Computed values

We ran HSE06 on r2SCAN geometries on a Ga atom (bonded to 4 O at 1.81 to 1.88 Å) in amorphous InGaZnO4 (defect-free, quenched sample 7) (remark: such values missed their lab check; a learned potential made the glass) and found that its ⁷¹Ga quadrupole coupling C_Q (eQV_zz/h) is 9.2 MHz. When a Ga atom (bonded to 4 O; 3.18 Å from the defect) at an O vacancy (charge +2; the missing O was bonded to 3 Ga; nearest metals Ga at 2.4 Å, Ga at 2.4 Å, Ga at 3.0 Å, Ga at 3.2 Å and Ga at 3.5 Å) in glassy Ga2O3 is calculated with HSE06 on r2SCAN geometries (remark: such values missed their lab check; a learned potential made the glass; includes a lasting rearrangement of the glass), the ⁷¹Ga quadrupole coupling C_Q (eQV_zz/h) is 17.5 MHz. When a Ga atom (bonded to 4 O; to 5 O without the defect; 3.61 Å from the defect) at an O vacancy holding two H (charge 0; as two H on metals; the missing O was bonded to 2 In, 1 Ga and 1 Zn; nearest metals In at 1.6 Å, Ga at 1.8 Å, Zn at 2.7 Å, In at 3.3 Å and Ga at 3.8 Å) in amorphous In-Ga-Zn-O (In:Ga:Zn = 1:3:2) is calculated with r2SCAN meta-GGA (remark: such values missed their lab check; a learned potential made the glass; the structure isn't a minimum in HSE06; includes a lasting rearrangement of the glass), the ⁷¹Ga quadrupole coupling C_Q (eQV_zz/h) is -14.5 MHz and the asymmetry ηQ of the quadrupole coupling tensor is 0.88. We ran HSE06 on r2SCAN geometries on a Ga atom (bonded to 5 O at 1.84 to 2.11 Å) in amorphous In-Ga-Zn-O (In:Ga:Zn = 2:2:1) (defect-free quenched configuration #5) (remark: such values missed their lab check; a learned potential made the glass; the sign means little, as η is near 1) and found that its ⁷¹Ga quadrupole coupling C_Q (eQV_zz/h) is 28.2 MHz. When a Ga atom (bonded to 5 O; 3.43 Å from the defect) at an O vacancy holding one H (charge +1; as H on metal; the missing O was bonded to 3 In and 1 Zn; nearest metals In at 2.1 Å, In at 2.3 Å, Zn at 2.3 Å, In at 2.4 Å and Zn at 3.2 Å) in amorphous In-Ga-Zn-O (In:Ga:Zn = 4:2:3) is calculated with HSE06 on r2SCAN geometries (remark: such values missed their lab check; a learned potential made the glass), the ⁷¹Ga quadrupole coupling C_Q (eQV_zz/h) is 12.7 MHz. We ran LAK on r2SCAN geometries on a Ga atom (bonded to 5 O; 2.50 Å from the defect) at interstitial H (charge -1; as a hydroxyl; nearest metals Ga at 2.5 Å, Ga at 2.5 Å, Ga at 2.5 Å, In at 2.5 Å and Ga at 3.1 Å) in amorphous InGaO_x (In/Ga = 1/1) (remark: such values missed their lab check; a learned potential made the glass; metals trap two of the electrons, and in HSE06 such forms are almost never as stable as charge +1; includes a lasting rearrangement of the glass) and found that its ⁷¹Ga quadrupole coupling C_Q (eQV_zz/h) is 13.6 MHz. We ran LAK on r2SCAN geometries on a Ga atom (bonded to 4 O; to 5 O without the defect; 2.09 Å from the defect) at an O vacancy (charge +2; the missing O was bonded to 1 Ga and 3 Zn; nearest metals Ga at 2.1 Å, Zn at 2.2 Å, Zn at 2.4 Å, Zn at 3.1 Å and Zn at 3.1 Å) in amorphous GaZnO_x (Ga/Zn = 1/2) (remark: such values missed their lab check; a learned potential made the glass) and found that its ⁷¹Ga quadrupole coupling C_Q (eQV_zz/h) is 18.3 MHz. When a Ga atom (bonded to 5 O; 3.56 Å from the defect) at interstitial H (charge -1; as H on metal; nearest metals Zn at 1.8 Å, In at 1.9 Å, Zn at 2.8 Å, Ga at 3.0 Å and Zn at 3.2 Å) in amorphous In-Ga-Zn oxide (In:Ga:Zn = 1:2:1) is calculated with LAK on r2SCAN geometries (remark: such values missed their lab check; a learned potential made the glass; usually not the lowest form at this charge; includes a lasting rearrangement of the glass), the ⁷¹Ga quadrupole coupling C_Q (eQV_zz/h) is 13.7 MHz. When a Ga atom (bonded to 4 O; to 5 O without the defect; 2.18 Å from the defect) at an O vacancy (charge +2; the missing O was bonded to 1 In, 2 Ga and 1 Zn; nearest metals Ga at 2.1 Å, Ga at 2.2 Å, In at 2.7 Å, Ga at 3.0 Å and Zn at 3.1 Å) in amorphous In-Ga-Zn oxide (In:Ga:Zn = 2:1:1) is calculated with LAK on r2SCAN geometries (remark: such values missed their lab check; a learned potential made the glass; includes a lasting rearrangement of the glass), the ⁷¹Ga quadrupole coupling C_Q (eQV_zz/h) is 33.0 MHz. When a Ga atom (bonded to 4 O at 1.85 to 1.94 Å) in amorphous GaZnO_x (Ga/Zn = 1/1) (defect-free quenched configuration #1) is calculated with r2SCAN meta-GGA (remark: such values missed their lab check; a learned potential made the glass), the ⁷¹Ga quadrupole coupling C_Q (eQV_zz/h) is 20.2 MHz and the asymmetry ηQ of the quadrupole coupling tensor is 0.58.